DFT results

a fit to the RPA's screening (on r²SCAN's bands) run on Hf(TeO3)2 [P21/c] finished: range-separation parameter = 1.27 Å⁻¹